Relaxed structures from a DFT study of In on Ge's site at the perfect screw dislocation in Ge (Fd-3m)

They can include metastable forms and reference structures, such as a clean host or a free molecule. Learned potentials proposed many of the starting structures, and made any amorphous part.

The defect in the dipole's cell (Ge575In), relaxed in r2SCAN:
576
Lattice="21.2816 -19.7002 2.0054 20.7081 19.7002 -2.014 0 0 16.0607" pbc="T T T"
Ge 30.173 10.253 -1.009
Ge 27.838 9.482 -0.783
Ge 13.865 6.902 -0.657
Ge 13.871 9.361 -0.723
Ge 25.513 6.218 -0.584
Ge 16.187 10.206 -0.584
Ge 23.174 10.287 -0.574
Ge 16.185 12.667 -0.55
Ge 25.487 13.59 -0.613
Ge 18.552 6.138 -0.49
Ge 20.866 6.983 -0.483
Ge 20.856 9.444 -0.528
Ge 23.165 12.75 -0.52
Ge 18.5 13.508 -0.475
Ge 18.584 3.68 -0.342
Ge 18.477 15.967 -0.338
Ge 20.782 16.824 -0.316
Ge 20.719 19.279 -0.057
Ge 16.444 0.379 -0.029
Ge 40.817 0.405 -0.002
Ge 14.187 -0.475 0.053
Ge 5.837 0.472 0.084
Ge 30.092 0.57 0.225
Ge 25.762 -3.65 0.43
Ge 14.114 -2.938 0.378
Ge 5.714 2.921 0.375
Ge 36.074 3.626 0.393
Ge 33.759 2.764 0.514
Ge 28.076 -2.793 0.599
Ge 8.046 3.672 0.632
Ge 11.826 -6.295 0.747
Ge 11.835 -3.875 0.669
Ge 8.045 6.151 0.737
Ge 30.466 -6.982 0.878
Ge 31.355 6.972 0.873
Ge 31.36 9.433 0.946
Ge 30.466 -9.447 0.957
Ge 10.36 9.417 1.017
Ge 9.472 -6.986 1.08
Ge 10.36 6.95 1.096
Ge 32.778 -6.17 1.229
Ge 29.001 6.275 1.199
Ge 12.696 10.193 1.239
Ge 32.773 -3.69 1.333
Ge 28.988 3.856 1.269
Ge 26.676 10.288 1.278
Ge 26.673 12.757 1.342
Ge 7.064 -2.775 1.436
Ge 12.751 2.797 1.407
Ge 15.049 6.105 1.399
Ge 24.356 7.013 1.45
Ge 17.361 9.401 1.439
Ge 24.348 9.474 1.416
Ge 15.011 13.484 1.446
Ge 26.688 2.953 1.541
Ge 22.041 6.169 1.531
Ge 17.369 6.941 1.491
Ge 19.677 10.243 1.48
Ge 19.668 12.702 1.526
Ge 21.981 13.547 1.513
Ge 4.75 -3.641 1.559
Ge 35.107 -2.94 1.585
Ge 15.069 3.643 1.552
Ge 10.752 -0.568 1.677
Ge 19.76 2.857 1.701
Ge 22.067 3.707 1.674
Ge 21.95 16.005 1.66
Ge 34.998 -0.489 1.865
Ge 26.609 0.526 1.87
Ge 17.538 -0.452 2.041
Ge 24.38 -0.379 1.972
Ge 2.292 0.439 1.986
Ge 12.968 0.369 1.967
Ge 19.84 0.402 1.987
Ge 37.311 0.375 1.977
Ge 6.973 -0.34 2.115
Ge 20.041 -16.84 2.273
Ge 22.345 -15.984 2.297
Ge 22.258 -3.686 2.319
Ge 17.596 -2.91 2.285
Ge 22.321 -13.525 2.437
Ge 19.96 -6.995 2.446
Ge 15.288 -3.754 2.387
Ge 24.569 -2.83 2.376
Ge 37.256 2.824 2.351
Ge 4.543 3.741 2.389
Ge 17.658 -12.763 2.477
Ge 24.635 -12.684 2.515
Ge 17.65 -10.3 2.531
Ge 19.968 -9.458 2.49
Ge 15.302 -6.211 2.527
Ge 22.274 -6.15 2.461
Ge 15.338 -13.604 2.566
Ge 24.635 -10.223 2.552
Ge 26.96 -6.92 2.637
Ge 10.624 -2.894 2.616
Ge 32.56 3.668 2.645
Ge 12.987 -9.495 2.735
Ge 26.951 -9.379 2.694
Ge 12.988 -7.045 2.741
Ge 29.304 -6.136 2.821
Ge 29.298 -3.666 2.75
Ge 30.218 0.609 2.796
Ge 9.199 3.008 2.765
Ge 32.561 6.128 2.8
Ge 9.101 0.598 3.049
Ge 30.175 10.264 3.013
Ge 33.979 -7.053 3.237
Ge 8.298 -6.131 3.16
Ge 30.226 2.995 3.17
Ge 11.548 6.112 3.174
Ge 8.314 -3.656 3.282
Ge 11.551 3.642 3.318
Ge 27.846 7.013 3.273
Ge 13.863 9.397 3.299
Ge 27.844 9.475 3.264
Ge 31.622 -2.895 3.361
Ge 13.871 6.931 3.364
Ge 16.188 10.213 3.431
Ge 23.17 10.279 3.439
Ge 25.482 13.577 3.39
Ge 18.545 6.13 3.522
Ge 25.522 6.198 3.455
Ge 20.861 6.974 3.528
Ge 20.852 9.435 3.484
Ge 16.18 12.673 3.465
Ge 23.163 12.74 3.492
Ge 18.494 13.515 3.541
Ge 36.282 -3.757 3.59
Ge 3.545 -2.837 3.627
Ge 16.261 2.817 3.619
Ge 25.546 3.739 3.582
Ge 38.589 -2.912 3.691
Ge 23.239 2.893 3.703
Ge 18.574 3.668 3.669
Ge 18.471 15.976 3.682
Ge 20.776 16.826 3.703
Ge 38.537 -0.453 3.934
In 28.043 -0.349 3.882
Ge 3.38 -0.393 3.984
Ge 21.014 -0.416 4.025
Ge 16.305 0.37 3.993
Ge 23.301 0.436 3.989
Ge 34.02 0.368 4.013
Ge 40.837 0.402 3.987
Ge 20.697 19.281 3.986
Ge 13.986 -0.49 4.102
Ge 5.637 0.459 4.065
Ge 31.804 -0.553 4.241
Ge 23.521 -16.807 4.277
Ge 18.86 -16.03 4.316
Ge 18.77 -3.727 4.31
Ge 21.076 -2.873 4.29
Ge 18.793 -6.185 4.447
Ge 14.111 -2.939 4.392
Ge 5.712 2.923 4.393
Ge 36.068 3.645 4.425
Ge 18.832 -13.569 4.463
Ge 25.808 -13.501 4.526
Ge 21.146 -12.726 4.455
Ge 21.137 -10.266 4.5
Ge 23.453 -9.428 4.545
Ge 16.48 -7.024 4.522
Ge 23.446 -6.969 4.493
Ge 25.772 -3.669 4.455
Ge 14.177 -12.774 4.623
Ge 16.485 -9.482 4.555
Ge 25.759 -6.129 4.599
Ge 11.778 -3.689 4.646
Ge 33.751 2.797 4.555
Ge 28.128 -12.685 4.701
Ge 14.171 -10.322 4.692
Ge 28.13 -10.228 4.718
Ge 11.78 -6.169 4.749
Ge 28.095 -2.874 4.671
Ge 7.99 3.86 4.687
Ge 8.001 6.28 4.769
Ge 30.466 -6.988 4.907
Ge 31.354 6.947 4.875
Ge 30.46 -9.449 4.974
Ge 10.365 9.426 5.035
Ge 31.354 9.414 4.957
Ge 9.465 -6.97 5.107
Ge 10.356 6.966 5.105
Ge 32.822 -6.296 5.233
Ge 29.04 6.127 5.225
Ge 32.834 -3.874 5.304
Ge 29.038 3.638 5.311
Ge 12.694 10.209 5.284
Ge 26.658 10.311 5.291
Ge 7.073 -2.817 5.418
Ge 15.048 6.09 5.411
Ge 24.341 9.473 5.432
Ge 26.657 12.768 5.361
Ge 12.761 2.758 5.454
Ge 22.032 6.17 5.546
Ge 17.368 6.935 5.506
Ge 24.346 7.013 5.466
Ge 17.361 9.398 5.453
Ge 19.68 10.241 5.493
Ge 19.672 12.703 5.536
Ge 15.015 13.484 5.471
Ge 21.988 13.55 5.525
Ge 4.755 -3.662 5.56
Ge 35.114 -2.94 5.601
Ge 26.693 2.911 5.612
Ge 15.077 3.622 5.571
Ge 9.069 0.551 5.69
Ge 19.752 2.858 5.712
Ge 22.059 3.71 5.685
Ge 21.961 16.011 5.671
Ge 35.207 -0.478 5.936
Ge 17.535 -0.456 6.004
Ge 6.855 -0.388 5.979
Ge 24.493 -0.382 6.035
Ge 19.818 0.401 5.973
Ge 37.459 0.375 6.012
Ge 26.788 0.467 5.984
Ge 12.849 0.323 6.131
Ge 2.288 0.436 6.054
Ge 20.046 -16.844 6.284
Ge 22.351 -15.995 6.308
Ge 22.252 -3.687 6.334
Ge 17.587 -2.912 6.29
Ge 15.282 -3.76 6.405
Ge 24.564 -2.838 6.386
Ge 37.279 2.82 6.358
Ge 4.54 3.739 6.402
Ge 22.326 -13.535 6.451
Ge 17.66 -12.755 6.497
Ge 24.64 -12.694 6.531
Ge 17.652 -10.294 6.549
Ge 19.969 -9.454 6.508
Ge 19.96 -6.993 6.467
Ge 15.3 -6.219 6.534
Ge 22.275 -6.15 6.476
Ge 15.342 -13.594 6.595
Ge 24.631 -10.236 6.567
Ge 26.949 -6.962 6.644
Ge 9.2 2.874 6.633
Ge 12.978 -9.498 6.719
Ge 26.956 -9.425 6.706
Ge 12.977 -7.038 6.706
Ge 29.282 -3.733 6.735
Ge 32.504 3.629 6.694
Ge 10.625 -3.022 6.778
Ge 32.522 6.106 6.821
Ge 29.284 -6.182 6.867
Ge 31.705 -0.613 6.905
Ge 30.171 10.25 7.022
Ge 10.721 -0.613 7.063
Ge 8.277 -6.128 7.185
Ge 31.623 -3.026 7.225
Ge 11.527 6.107 7.181
Ge 27.835 7.019 7.235
Ge 27.838 9.473 7.246
Ge 33.977 -7.034 7.302
Ge 8.274 -3.658 7.33
Ge 11.509 3.634 7.3
Ge 13.871 9.36 7.307
Ge 30.189 2.864 7.353
Ge 13.865 6.902 7.372
Ge 16.187 10.205 7.446
Ge 25.486 13.59 7.417
Ge 18.552 6.138 7.54
Ge 25.514 6.208 7.468
Ge 20.866 6.982 7.547
Ge 20.855 9.443 7.502
Ge 23.173 10.287 7.456
Ge 16.187 12.666 7.48
Ge 23.165 12.75 7.51
Ge 36.281 -3.759 7.604
Ge 3.566 -2.841 7.633
Ge 16.278 2.825 7.645
Ge 25.528 3.754 7.606
Ge 18.501 13.507 7.555
Ge 38.585 -2.911 7.719
Ge 23.226 2.892 7.713
Ge 18.583 3.679 7.688
Ge 18.478 15.966 7.693
Ge 20.783 16.824 7.714
Ge 33.836 0.315 7.866
Ge 38.545 -0.457 8.007
Ge 3.52 -0.392 8.006
Ge 20.961 -0.42 8.026
Ge 16.445 0.378 8
Ge 23.254 0.431 7.974
Ge 40.822 0.406 8.033
Ge 20.724 19.279 7.975
Ge 14.187 -0.475 8.081
Ge 27.829 -0.393 8.073
Ge 5.837 0.471 8.115
Ge 23.515 -16.806 8.304
Ge 18.873 -16.021 8.328
Ge 18.755 -3.727 8.322
Ge 21.06 -2.877 8.3
Ge 30.057 0.54 8.302
Ge 14.114 -2.939 8.408
Ge 5.714 2.92 8.406
Ge 36.07 3.62 8.425
Ge 18.842 -13.563 8.476
Ge 21.155 -12.72 8.466
Ge 21.144 -10.26 8.514
Ge 16.464 -7.031 8.54
Ge 23.453 -6.959 8.509
Ge 18.779 -6.188 8.462
Ge 25.753 -3.663 8.456
Ge 33.755 2.752 8.541
Ge 25.809 -13.503 8.551
Ge 14.146 -12.778 8.642
Ge 16.471 -9.491 8.572
Ge 23.46 -9.419 8.559
Ge 25.773 -6.126 8.608
Ge 28.074 -2.824 8.615
Ge 14.144 -10.309 8.706
Ge 11.834 -3.877 8.699
Ge 8.046 3.67 8.663
Ge 28.122 -12.668 8.769
Ge 28.127 -10.216 8.767
Ge 11.825 -6.297 8.778
Ge 8.046 6.148 8.769
Ge 30.471 -6.999 8.931
Ge 31.348 6.965 8.9
Ge 30.468 -9.458 9.002
Ge 31.356 9.428 8.977
Ge 9.47 -6.989 9.111
Ge 10.362 6.944 9.131
Ge 10.363 9.408 9.055
Ge 28.994 6.271 9.232
Ge 32.78 -6.173 9.262
Ge 28.984 3.848 9.304
Ge 12.697 10.191 9.27
Ge 26.675 10.289 9.305
Ge 32.777 -3.691 9.355
Ge 12.749 2.796 9.436
Ge 15.048 6.105 9.428
Ge 24.345 9.481 9.449
Ge 26.673 12.758 9.371
Ge 7.064 -2.775 9.467
Ge 17.367 6.942 9.52
Ge 24.35 7.022 9.484
Ge 17.36 9.401 9.469
Ge 19.677 10.243 9.509
Ge 15.013 13.482 9.476
Ge 21.98 13.549 9.542
Ge 4.749 -3.641 9.589
Ge 35.109 -2.94 9.616
Ge 26.702 2.917 9.608
Ge 15.066 3.643 9.581
Ge 22.038 6.17 9.563
Ge 19.668 12.702 9.556
Ge 10.75 -0.569 9.704
Ge 19.756 2.858 9.733
Ge 22.062 3.708 9.706
Ge 21.95 16.006 9.69
Ge 34.986 -0.488 9.896
Ge 24.372 -0.396 10.035
Ge 2.295 0.44 10.018
Ge 12.965 0.368 9.995
Ge 19.826 0.403 10.026
Ge 37.305 0.373 10.009
Ge 26.633 0.452 9.983
Ge 17.529 -0.453 10.075
Ge 6.974 -0.341 10.145
Ge 20.042 -16.839 10.304
Ge 22.346 -15.983 10.328
Ge 22.237 -3.696 10.344
Ge 17.592 -2.911 10.316
Ge 15.285 -3.756 10.418
Ge 24.543 -2.843 10.394
Ge 37.257 2.822 10.381
Ge 4.544 3.742 10.419
Ge 22.322 -13.524 10.468
Ge 17.655 -12.767 10.508
Ge 24.636 -12.683 10.546
Ge 19.965 -9.461 10.521
Ge 19.955 -7 10.477
Ge 22.269 -6.155 10.49
Ge 15.334 -13.61 10.597
Ge 17.647 -10.304 10.562
Ge 24.635 -10.222 10.583
Ge 15.298 -6.214 10.558
Ge 10.623 -2.894 10.645
Ge 26.952 -9.379 10.726
Ge 26.958 -6.921 10.664
Ge 29.31 -3.655 10.747
Ge 32.547 3.637 10.678
Ge 12.983 -9.5 10.765
Ge 12.986 -7.049 10.773
Ge 9.2 3.006 10.796
Ge 32.543 6.107 10.827
Ge 29.297 -6.129 10.863
Ge 30.104 0.587 10.949
Ge 30.173 10.264 11.042
Ge 9.102 0.597 11.08
Ge 8.297 -6.131 11.19
Ge 30.195 2.999 11.225
Ge 11.55 6.106 11.206
Ge 33.982 -7.055 11.267
Ge 8.314 -3.656 11.312
Ge 11.552 3.637 11.35
Ge 27.842 7.021 11.302
Ge 13.864 9.396 11.33
Ge 27.842 9.481 11.292
Ge 31.628 -2.9 11.387
Ge 13.872 6.93 11.395
Ge 25.482 13.578 11.419
Ge 25.519 6.204 11.483
Ge 20.851 9.438 11.514
Ge 16.189 10.213 11.462
Ge 23.166 10.289 11.468
Ge 16.181 12.672 11.496
Ge 23.161 12.746 11.522
Ge 36.282 -3.759 11.62
Ge 16.256 2.817 11.648
Ge 25.539 3.744 11.611
Ge 18.541 6.132 11.552
Ge 20.857 6.977 11.558
Ge 18.495 13.516 11.572
Ge 38.589 -2.913 11.722
Ge 3.545 -2.837 11.658
Ge 23.234 2.894 11.735
Ge 18.567 3.671 11.698
Ge 18.471 15.976 11.712
Ge 20.776 16.827 11.734
Ge 27.98 -0.336 11.914
Ge 38.537 -0.453 11.962
Ge 3.382 -0.392 12.015
Ge 16.293 0.37 12.023
Ge 23.284 0.437 12.031
Ge 33.976 0.371 12.031
Ge 40.837 0.402 12.017
Ge 20.697 19.281 12.015
Ge 13.977 -0.491 12.132
Ge 21 -0.419 12.059
Ge 5.638 0.46 12.096
Ge 23.523 -16.806 12.308
Ge 18.862 -16.028 12.346
Ge 18.764 -3.73 12.341
Ge 21.07 -2.875 12.321
Ge 31.764 -0.574 12.315
Ge 14.11 -2.939 12.423
Ge 5.712 2.923 12.423
Ge 18.834 -13.566 12.493
Ge 21.15 -12.719 12.485
Ge 21.143 -10.257 12.531
Ge 23.456 -6.949 12.524
Ge 18.79 -6.189 12.478
Ge 25.749 -3.635 12.469
Ge 36.069 3.644 12.453
Ge 25.809 -13.5 12.556
Ge 16.478 -9.49 12.586
Ge 23.462 -9.413 12.575
Ge 16.475 -7.029 12.553
Ge 25.777 -6.105 12.625
Ge 28.066 -2.773 12.598
Ge 33.751 2.8 12.591
Ge 14.164 -12.789 12.653
Ge 28.129 -12.685 12.732
Ge 14.163 -10.333 12.723
Ge 28.131 -10.228 12.749
Ge 11.777 -3.689 12.676
Ge 7.99 3.86 12.718
Ge 11.779 -6.168 12.779
Ge 8.002 6.279 12.799
Ge 30.467 -6.984 12.938
Ge 31.356 6.951 12.905
Ge 30.46 -9.447 13.006
Ge 31.355 9.418 12.986
Ge 9.464 -6.969 13.137
Ge 10.357 6.963 13.134
Ge 10.367 9.423 13.062
Ge 32.823 -6.298 13.262
Ge 32.831 -3.879 13.338
Ge 29.038 6.156 13.258
Ge 12.694 10.209 13.314
Ge 26.658 10.316 13.321
Ge 7.074 -2.816 13.448
Ge 29.041 3.68 13.351
Ge 15.048 6.09 13.442
Ge 26.657 12.771 13.391
Ge 12.761 2.757 13.485
Ge 17.367 6.936 13.538
Ge 24.339 7.027 13.487
Ge 17.361 9.399 13.484
Ge 24.338 9.483 13.457
Ge 19.679 10.242 13.524
Ge 15.015 13.484 13.5
Ge 4.756 -3.661 13.59
Ge 35.11 -2.939 13.63
Ge 26.709 2.925 13.624
Ge 15.076 3.622 13.602
Ge 22.029 6.174 13.574
Ge 19.672 12.704 13.567
Ge 21.988 13.552 13.556
Ge 9.07 0.551 13.722
Ge 19.746 2.86 13.739
Ge 22.052 3.714 13.715
Ge 21.96 16.013 13.702
Ge 26.848 0.477 13.933
Ge 17.522 -0.457 14.031
Ge 35.189 -0.475 13.951
Ge 6.855 -0.388 14.01
Ge 24.521 -0.379 14.042
Ge 19.8 0.404 13.999
Ge 37.447 0.376 14.033
Ge 2.288 0.437 14.083
Ge 12.848 0.323 14.164
Ge 20.048 -16.843 14.314
Ge 22.352 -15.993 14.338
Ge 17.587 -2.911 14.323
Ge 15.282 -3.76 14.436
Ge 22.254 -3.681 14.364
Ge 24.566 -2.828 14.422
Ge 37.279 2.821 14.387
Ge 4.54 3.741 14.432
Ge 22.328 -13.532 14.48
Ge 17.659 -12.754 14.526
Ge 19.97 -9.451 14.539
Ge 19.964 -6.99 14.497
Ge 22.28 -6.143 14.509
Ge 15.341 -13.594 14.625
Ge 24.642 -12.689 14.56
Ge 17.653 -10.293 14.579
Ge 24.635 -10.228 14.597
Ge 15.299 -6.218 14.564
Ge 12.978 -9.497 14.749
Ge 26.96 -9.413 14.733
Ge 12.977 -7.036 14.736
Ge 26.953 -6.946 14.673
Ge 29.266 -3.652 14.743
Ge 9.2 2.874 14.664
Ge 32.515 3.645 14.724
Ge 10.626 -3.021 14.809
Ge 29.276 -6.128 14.871
Ge 31.73 -0.615 14.938
Ge 32.528 6.117 14.853
Ge 10.721 -0.612 15.097
Ge 8.277 -6.126 15.215
Ge 11.528 6.107 15.212
Ge 33.977 -7.034 15.333
Ge 31.625 -3.022 15.259
Ge 11.51 3.633 15.332
Ge 27.835 7.032 15.27
Ge 8.275 -3.657 15.36
Ge 30.201 2.892 15.37
Ge 36.278 -3.759 15.633
Ge 25.522 3.772 15.611
Ge 38.583 -2.911 15.747
Ge 3.566 -2.84 15.663
Ge 16.279 2.825 15.675
Ge 23.224 2.895 15.736
Ge 33.85 0.326 15.9
Ge 38.538 -0.457 16.029
Ge 3.52 -0.391 16.036
Ge 20.963 -0.418 16.034
Ge 23.258 0.433 15.983
Ge 27.852 -0.358 16.063
Ge 23.515 -16.805 16.333
Ge 21.069 -2.871 16.334
Ge 18.874 -16.02 16.357
Ge 18.762 -3.723 16.353
Ge 18.842 -13.562 16.505
Ge 21.155 -12.718 16.496
Ge 21.147 -10.258 16.544
Ge 23.458 -6.953 16.541
Ge 18.782 -6.184 16.492
Ge 25.81 -13.501 16.58
Ge 16.474 -9.487 16.602
Ge 23.463 -9.414 16.589
Ge 16.467 -7.027 16.569
Ge 25.779 -6.116 16.64
Ge 14.151 -12.772 16.672
Ge 14.148 -10.304 16.736
Ge 28.122 -12.665 16.798
Ge 28.127 -10.211 16.794
